DFT results

- Se2 Sn3 Te1 [P-3m1], starting from the P3m1 structure: LDA (remark: doubtful: it includes the strain energy of another functional's geometry) ΔE (vs. P-3m1 phase) -0.07 meV/atom
- Ti6In2O [Fm-3m]: optB88-vdW (remark: doubtful: it includes the strain energy of another functional's geometry) ΔE (vs. P-3m1 phase) 9.45 meV/atom